Simulation summary

Within PET-OMat-S (machine-learned potential), ordered Mg2.5Zn6.5Pt10Sn (C2/m, no. 12) (middle pair) is found to have an E(pair) − E(isolated defects) of 0.107 eV. Within MS0, Cl4 Fr5 H2 Rb1 (Cm, no. 8) (middle pair) (remark: doubtful: it includes the strain energy of another functional's geometry) is found to have an E(pair) − E(isolated defects) of -0.065 eV. As2 Ga5 P2 Sb2 Sn1 (P1, no. 1) (close pair) was studied in r²SCAN+rVV10+SOC (remark: doubtful: it includes the strain energy of another functional's geometry), where its E(pair) − E(isolated defects) equals -0.262 eV. Within HSE06, Al7 Ir1 Pd8 (P1, no. 1) (close pair) (remark: doubtful: it includes the strain energy of another functional's geometry) is found to have an E(pair) − E(isolated defects) of -0.970 eV. Within HSE06, C27 Ca2 Ta25 (Immm, no. 71) (close pair) (remark: doubtful: it includes the strain energy of another functional's geometry) is found to have an E(pair) − E(isolated defects) of 0.138 eV. Be7 Cu8 Fe1 (I4/mmm, no. 139) (close pair) was studied in PET-OMat-S (machine-learned potential), where its E(pair) − E(isolated defects) equals -0.313 eV. Hf7 Nb1 Rh2 Zn2 (Cm, no. 8) (close pair) was studied in HISS (remark: doubtful: it includes the strain energy of another functional's geometry), where its E(pair) − E(isolated defects) equals -0.142 eV. Bi8 Hf1 In7 (C2, no. 5) (far pair) was studied in PET-OMAD-S (machine-learned potential), where its E(pair) − E(isolated defects) equals -0.103 eV. Al7 Ca1 Cu4 Pb1 (P1, no. 1) (middle pair) was studied in PET-OMAD-S (machine-learned potential), where its E(pair) − E(isolated defects) equals -0.280 eV. Within PET-OMAD-S (machine-learned potential), Ag4 B2 In2 P1 Se7 (P1, no. 1) (middle pair) is found to have an E(pair) − E(isolated defects) of 0.113 eV. Within HISS, Fe1 Mg4 Pd4 Pt5 (Cm, no. 8) (middle pair) (remark: doubtful: it includes the strain energy of another functional's geometry) is found to have an E(pair) − E(isolated defects) of 1.125 eV. Fe8Al5ZnGe2 (Amm2) (close pair) was studied in r²SCAN (remark: doubtful: the cells may be in different spin or electronic states, so their differences needn't come from the stated change), where its E(pair) − E(isolated defects) equals 0.486 eV. Within PET-OMat-S (machine-learned potential), Zn4In4PO9 (Cm) (close pair) is found to have an E(pair) − E(isolated defects) of -0.749 eV. F1 O15 Si2 Zr6 (P1, no. 1) (close pair) was studied in optB88-vdW (remark: doubtful: it includes the strain energy of another functional's geometry), where its E(pair) − E(isolated defects) equals 0.282 eV. Pd8TaIn7 (Cmmm) (middle pair) was studied in PET-MAD-S 1.6 (machine-learned potential), where its E(pair) − E(isolated defects) equals 0.112 eV. Within BEEF-vdW, Ge14Sb2Se19 (P1) (middle pair) (remark: doubtful: it includes the strain energy of another functional's geometry) is found to have an E(pair) − E(isolated defects) of -0.059 eV.